- the aqueous cleavage of the Si-Si bond of SiH2-Si on an edge of a ten-atom cage cut from silicon and capped with H, as on a (100) face (a cluster model of silicon) by NH2O⁻, 3 further explicit waters, etchant at 1 mol/L, associative path: ωB97M-V/C-PCM//B3LYP-D4 (remark: this method missed its lab check; the change with temperature is unreliable) log₁₀(k_TST/s⁻¹) per bond (80 °C, [etchant] = 1 M) 4.7
- amorphous phase of Hf2Si2O5N2, reaction Hf-O + NH3 → Hf-NH2 + H-O of one molecule with one Hf-O bond, at one 1.89 Å bond picked as typical, with the attacked Hf bonded to 3 O and 2 N, and the leaving O to 1 Si and 1 Hf at an angle of 157° to the bond: r2SCAN+rVV10 (remark: a learned potential made the glass; the attacked bond doesn't fully break) change in zero-point energy from the isolated gas molecule and empty glass to the transition state 0.06 eV, ZPE(products) − ZPE(free reactant molecule) − ZPE(empty glass) 0.06 eV
- HfC (hafnium monocarbide) (space group Fm-3m, No. 225), Mg hopping between interstitial positions: DFT-r2SCAN (remark: not checked against measurements) barrier to long-range 3D migration 1.62 eV, highest saddle-point energy along the Mg diffusion path relative to bulk Mg 9.31 eV
- hydroxylated monoclinic HfO2(-111), with 2.3 terminal OH and 2.3 bridging OH per nm², C atom (bonded to 2 H and O, and to O of the surface) of intact adsorbed HCHO, coverage 0.76 per nm²: r2SCAN ΔSCF on r2SCAN+rVV10 geometries (remark: its lab check passed, but had no case like this; a bond of the surface opens) C 1s core-level binding energy (CLBE, from the surface's pre-adsorption vacuum level, aligned to one measured peak) 292.43 eV
- Sc-doped Σ9 (114)[1-10] symmetric tilt grain boundary in bcc Mo, on Mo sites, solute coverage 1.19 atoms/nm²: LAK + Landauer transport (remark: the same calculation in r2SCAN missed its lab check on pure metals' clean boundaries; may not be converged) impurity-induced excess boundary resistance (resistance × area) 0.005 fΩ m², specific resistance 0.963 fΩ m², average reflection probability R 53.3 %, area-normalized Landauer conductance 0.5533 ×10¹⁵ S/m²
- monoclinic ZrO2 (space group P21/c), Cd on Zr's site, net spin 0 μB at charge 0 and 1 μB at charge -1: DD-r2SCAN (remark: a lower electronic state was found; one charge is never the lowest (negative U); such values missed their lab check) lattice relaxation energy in charge state 0, starting from the relaxed structure of charge state -1 2.58 eV
- oxygen vacancy near the a-Y2O3/a-SiO2 interface, d = 0.7 Å from interface 1 into a-Y2O3, first shell 1 Si / 3 Y: TASK (remark: one site in one model; a nearby site is lower; a lower state of another sort isn't counted; a lower structure may be missing; the same calculation in HSE06 missed its lab check) U_eff = E(q+1) + E(q−1) − 2E(q) at q = +1 -0.28 eV
- HBr adsorbed on TiN(111), with a full layer of F in the places of the next N, coverage 1.08 per nm², intact: r2SCAN+rVV10 (remark: not checked against measurements; an idealized termination) adsorption energy (negative if bound) -0.16 eV
- SiHCl3 adsorbed on Ni/Si-terminated NiSi(111) precovered with 2.6 PF3 per nm², 1.16 nm² cell: r2SCAN+rVV10//rev-vdW-DF2 (remark: the same calculation in rev-vdW-DF2 missed its lab check on clean surfaces) adsorption energy E_ads (negative = bound) -0.40 eV, coverage-induced change in adsorption energy from the clean surface (positive if weaker) 0.03 eV
- Co/Si-terminated CoSi2(110): SiH2OC(CH3)(CHC(CH3)(O))* -> acac* + SiH2*, acac: acetylacetonate: harmonic transition-state theory on rev-vdW-DF2 (remark: this method missed its lab check on barriers) log10(k_f/s⁻¹) at 200 °C 4.2, log10(k_f/s⁻¹) at 300 °C 5.9, log10(k_f/s⁻¹) at 400 °C 7.1, base-10 logarithm of the per-site reverse rate constant in s⁻¹ at 300 °C and unit coverages 7.6
- LaSi2 (space group I41/amd), interstitial O next to a vacancy of La: LAK + defect scattering theory (remark: not checked against measurements; probably only metastable against splitting into two defects) Tr(Δρ_0)/(3c) (c → 0) 25.2 μΩ cm per at.%
- the aqueous cleavage of the B-O bond of B(OH)2-OSi(OH)3 (a cluster model of borosilicate glass) by H3PO4, 6 further explicit waters, etchant at 1 mol/L, associative path: r2SCAN-D4/SMD//B3LYP-D4 (remark: this method missed its lab check; the change with temperature is unreliable) log₁₀(k_TST/s⁻¹) per bond (80 °C, [etchant] = 1 M) 3.5, log₁₀(k_TST/s⁻¹) per bond (160 °C, [etchant] = 1 M) 3.3
- a-In-Ga-Sn-O (In:Ga:Sn = 1:1:1) containing an H_i defect: HISS (remark: a learned potential made the glass; not checked against measurements) SD over sites of the (+1/-1) CTL (hydridic H only at q = -1) 0.20 eV
- •In≡P2O dangling bond with an added F, near the Al2O3/InP(001) interface with In termination, 0.3 Å into InP from its cation-terminated (001) underside, which forms interface 2 with Al2O3: HISS (remark: one site in one model; the site was built around H, so may be tight; a lower structure may be missing; the passivant also bonds to other atoms; not checked against measurements) detachment energy of fluorine as a free atom, with the charge state staying at 0 5.71 eV
- zinc-blende GaP (space group F-43m), Au on Ga's site, charge -1, spin 1/2, about Cs symmetry, nucleus: P with 4 Ga at 2.35 to 2.37 Å, 3.84 Å from the atom with the most spin: DFT-HSE06 site spin magnetisation (Voronoi-cell integration) 0.018 electrons, N_s↑ − N_s↓ in the atom's PAW sphere 0.001 electrons, PAW-sphere p spin population of the atom 0.011 electrons
- α-cristobalite SiO2(101) with 4.9 single silanols per nm², band of the bend of OH bonded to Si (the lower in wavenumber of 2 such; 2 modes per cell) at the reacting site before the step O-Ru(C5H5)* + HCOOH → O-Ru(O2CH)* + CpH (earlier: RuCp2 binds at O-H and loses Cp as CpH), 1.6 nm² cell: r2SCAN+rVV10 fraction of the band's vibrational character from the assigned motion 50 %
- ScF3(100) at its fivefold site, ligand transfer F* + SiCl4 → Cl* + SiFCl3, which hands Cl to a top Sc atom (originally bonded to 5 F), 1.62 nm² cell: HSE06-D3(BJ)//r2SCAN+rVV10 (remark: r2SCAN+rVV10 missed its lab check on barriers) activation energy E_a, referenced to the adsorbed state 0.36 eV, transition-state energy relative to the separated reactants -0.32 eV, reverse activation barrier relative to the adsorbed products 0.46 eV
- near-interface O vacancy in polar-face SiO2/4H-SiC interface model 3, C-face (000-1) 4H-SiC/a-SiO2 interface 2, site 4.4 Å into the SiO2, bonded to 2 Si: DFT-HSE06 (remark: one site in one model; shallow levels aren't counted) energetically favored charge state across the whole 4H-SiC bandgap 0.00 e
- cluster of 4 Ta atoms on the bare RuAl(110) surface, unreacted with the surface: DFT-PBEsol (remark: the same calculation in r2SCAN+rVV10 missed its lab check) E_upright/heaped − E_flat 2.05 eV
- indium zinc oxide (amorphous, 1 In per 3 Zn), Zn atom (bonded to 4 O; 2.74 Å from the defect) at interstitial H (charge +1; as a hydroxyl; nearest metals Zn at 2.2 Å, Zn at 2.3 Å, Zn at 2.5 Å, Zn at 2.7 Å and Zn at 2.7 Å): DFT-r2SCAN (remark: such values missed their lab check; a learned potential made the glass) nuclear quadrupole coupling constant C_Q of ⁶⁷Zn 22.3 MHz, electric field gradient asymmetry parameter 0.47
- In2O3 (amorphous), O atom (neighbours In at 2.09 Å (which has 6 O), In at 2.12 Å (6 O), In at 2.16 Å (6 O), In at 2.26 Å (6 O)), defect-free, melt-quenched sample 6: LAK ΔSCF on r2SCAN geometries (remark: not checked against measurements; a learned potential made the glass) O 1s core-level shift (CLS) from the mean O binding energy in the pristine film -0.10 eV
- AA-stacked parallel bilayer of GaSe (AbbA AbbA), out-of-plane pressure of 1 GPa, stacking labeled bottom to top, anions in uppercase: r2SCAN+rVV10 (remark: not checked against measurements) energy/enthalpy difference from AbbA BccB stacking 114.60 meV per unit cell, distance from the top atomic plane of the lower layer to the bottom atomic plane of the upper layer 3.746 Å
- HfSi2 (space group Cmcm), free-standing 1.89 nm thick (110) film, 32 atomic layers, both faces Si-terminated and cut 0.38 Å above the next Si layer: RPBE on rescaled r2SCAN geometries density of states at the Fermi level 0.276 states/(eV atom)
- wurtzite aluminum nitride (space group P6_3mc, No. 186), V_{N}-H_{i}, charge -2, Cs symmetry, atom: the defect's H, with 3 Al as neighbours: DFT-r2SCAN on-site IFC along the stiffest principal axis (rest of the lattice fixed) 16.4 eV/Å², self-force constant along the middle principal axis with the rest of the lattice frozen 7.46 eV/Å², on-site force constant along the softest direction (all other atoms fixed) 4.86 eV/Å², harmonic ZPE(H) − ZPE(D) 84 meV
- Hf0.5Zr0.5O2 (Pca2₁) doped with Ti at 12.5% of the cation sublattice, in-plane lattice fixed to the polar phase's (111) plane at +2% biaxial strain, most stable orientation of this phase, one Hf14Zr14Ti4O64 special quasirandom structure: DFT (LDA) (remark: not checked against measurements) shortest edge length of the pseudo-cubic unit cell 4.984 Å, pseudocubic lattice parameter b_pc, with a_pc ≤ b_pc ≤ c_pc 5.017 Å, length of the longest pseudocubic cell edge 5.237 Å
- amorphous HfO2 on amorphous InGaZnO4, O atom (bonded to 2 Ga at 1.84 to 1.88 Å and 1 In at 2.07 Å; 4.5 Å from the defect's centre; 4.3 Å into the amorphous InGaZnO4 from the other interface) at an O vacancy (charge +2; 6.5 Å into the amorphous InGaZnO4 from the interface) in a stack: HSE06 ΔSCF (remark: atoms' shifts narrowly missed their lab check; one small model of the interface) O 1s chemical shift relative to the same atom in the absence of the defect 0.52 eV
- a-InGaZnO4 (cooling rate 3 K/ps), metal with a share of the trapped electrons at interstitial H (charge -1; with two electrons trapped on metals): HSE06 ΔSCF on r2SCAN geometries (remark: not checked against measurements; a learned potential made the glass; without the cell's charged background, about 0.2 eV higher per unit of positive charge; most sites may ionize in a larger cell; some sites aren't minima in HSE06; most sites include a lasting rearrangement of the glass; most sites are probably less stable than at charge +1) avg. ΔBE(In 3d) (33 In sites, vs. mean In BE of the defect-free film) -0.58 eV, minimum In 3d core-level shift (CLS) across 33 In sites, referenced to the mean In binding energy in the defect-free film -1.46 eV, highest In 3d core-level shift among 33 In sites, relative to the mean In 3d binding energy of the defect-free film -0.08 eV, avg. ΔBE(In 3d) (8 sites bonded to 3 O, vs. mean In BE of the defect-free film) -0.66 eV, avg. ΔBE(In 3d) (18 sites bonded to 4 O, vs. mean In BE of the defect-free film) -0.50 eV, avg. ΔBE(In 3d) (7 sites bonded to 5 O, vs. mean In BE of the defect-free film) -0.71 eV
- SiCl(CH3)3 + CF3 → SiCl(CH2)(CH3)2 + CHF3 (abstraction, gas phase): transition-state theory with Eckart tunneling on ωB97M-V//ωB97X-D3(BJ) log10 P_rxn (per collision, T = 100 °C, high-pressure limit) -8.6, log10 P_rxn (per collision, T = 200 °C, high-pressure limit) -7.9, log10 P_rxn (per collision, T = 300 °C, high-pressure limit) -7.4, log10 P_rxn (per collision, T = 400 °C, high-pressure limit) -7.0
- ordered Hf0.5Zr0.5O2 (space group Pc, No. 7), Sr_{Hf}-Sr_{Hf}, polar orthorhombic phase, Hf and Zr in alternate (001) planes, charge -1, spin 1/2, about C1 symmetry, nucleus: O with 1 O at 2.06 Å, 1 Hf at 2.11 Å, 1 Zr at 2.11 Å and 1 Sr at 2.28 Å, with the most spin: DFT-HSE06 (remark: this charge is never the stable one) oxygen-17 hyperfine interaction tensor eigenvalue closest to zero 31.6 MHz, ¹⁷O A-tensor eigenvalue of intermediate magnitude 32.6 MHz, principal component of A(¹⁷O) with the largest absolute value -253 MHz, core spin-polarisation contribution to A_iso(¹⁷O) 81.5 MHz
- Ge_Cu substitution at the CSL Σ5 (310)[001] symmetric tilt boundary in θ CuAl2, solute on the Cu site 2.0 Å away from the interface plane, boundary area of 0.91 nm² per solute atom: DFT-r2SCAN (remark: not checked against measurements) segregation energy relative to a substitutional site in bulk CuAl2 (negative = favorable segregation) -0.11 eV
- the reactant complex of the gas-phase reaction Hf(CH3)2Cp2 + HOSiH2OSiH2OH → Hf(OSiH2OSiH2OH)(CH3)2Cp + CpH, singlet; path: direct proton transfer from the second OH; second reactant: a molecular model of a pair of neighbouring silanols; surface modeled: silica: ωB97X-D3(BJ) molar entropy at 298 K and 1 bar referenced to the isolated reactants -193.0 J/(mol K), Hirshfeld charge of the first reactant fragment 0.05 e
- RhCl(CO)2(ad) → Rh(CO)2(ad) + Cl(ad) on Al/Rh-terminated RhAl(110) precovered with C2H5 at 4.0 × 10¹⁴ cm⁻², supercell area of 1.01 nm²: RPBE//rev-vdW-DF2 transition-state energy relative to the adsorbed reactant 0.08 eV, saddle-point energy with respect to the gaseous reactant -0.80 eV